[HSE] model 2 of the SiO₂/Si(110) interface, Si dangling bond (backed by three Si, a centre of the Pb family) near the interface, 2.2 angstroms inside the silicon from interface 2 (remark: one site in one model; this method failed its lab check): transition level above valence band of Si (+1/0) = 0.23 eV, transition level below conduction band of Si (+1/0) = 0.90 eV, transition level above valence band of amorphous SiO2 (+1/0) = 3.93 eV, transition level below conduction band of amorphous SiO2 (+1/0) = 3.54 eV, transition level above valence band of Si (0/-1) = 0.83 eV, transition level below conduction band of Si (0/-1) = 0.29 eV
[HSE] interstitial hydrogen near the interface between Si₃N₄ and Si(001), 8.5 Å from interface 1 into the Si, q = +1: bonded to 2 Si, q = -1: bonded to 1 Si (remark: one site in one model; this method missed its lab check): transition level above valence band of Si (+1/-1) = 0.86 eV, transition level below conduction band of Si (+1/-1) = 0.27 eV, transition level above valence band of amorphous Si3N4 (+1/-1) = 2.43 eV, transition level below conduction band of amorphous Si3N4 (+1/-1) = 2.02 eV
[HISS] Si dangling bond (backed by three Si) near the interface of HfO2/SiO2 on Si(001) (model 2), distance from interface 4 0.6 Å, within Si, underside (001) face adjoining SiO₂ (remark: one site in one model; one charge is only metastable; the same calculation in HSE06 failed its lab check): transition level above valence band of Si (+1/0) = -0.02 eV
[r²SCAN] interstitial H near the interface of HfO2 on Si(001), 0.9 Å into the Si from interface 1, the upper (001) face of Si against HfO2, bonded to 1 O at charge +1, bonded to 1 Si at charge -1 (remark: one site in one model; one charge is only metastable; its depth differs with its charge; the same calculation in HSE06 missed its lab check): transition level above valence band of Si (+1/0) = 1.19 eV
[HSE] O vacancy near the interface of Hf₀.₅Zr₀.₅O₂/SiO₂ on the (001) surface of Si, 0.4 Å into the amorphous SiO2 from interface 3, the second interface of SiO2 with Hf0.5Zr0.5O2, at a site bonded to 1 Hf + 1 Si + 1 Zr (remark: one site in one model; one charge is only metastable; not converged with the cell's size; this method missed its lab check): transition level above valence band of Si (+2/0) = -0.18 eV, transition level below conduction band of Si (+2/0) = 1.31 eV, transition level above valence band of amorphous Hf0.5Zr0.5O2 (+2/0) = 3.11 eV, transition level below conduction band of amorphous Hf0.5Zr0.5O2 (+2/0) = 2.20 eV, transition level above valence band of amorphous SiO2 (+2/0) = 3.67 eV, transition level below conduction band of amorphous SiO2 (+2/0) = 3.80 eV
[r²SCAN] N vacancy close to the Si(001)/Si₂N₂O interface, a-Si₂N₂O side, 2.6 Å from interface 2, site with 3 Si nearest neighbors (remark: one site in one model; one charge is only metastable; the defect moves or rebonds away from this site; a lower state of another sort isn't counted; the same calculation in HSE06 missed its lab check): transition level above valence band of Si (0/-1) = 1.15 eV
[TASK] interstitial hydrogen near the interface between Al₂O₃ and Si(001), 0.2 Å into the Si from interface 2, the lower (001) face of Si against Al2O3, bonded to 1 O at charge +1, bonded to 1 Si at charge -1 (remark: one site in one model; the same calculation in HSE06 missed its lab check): transition level above valence band of Si (+1/-1) = 0.27 eV
[r²SCAN] interstitial hydrogen near the interface between Si₄O₅N₂ and Si(001), depth of 1.9 Å in amorphous Si₄O₅N₂ from interface 2, 1 N neighbor(s) in charge state +1, 1 Si neighbor(s) in charge state -1 (remark: one site in one model; one charge is only metastable; the same calculation in HSE06 missed its lab check): transition level above valence band of Si (+1/0) = 1.07 eV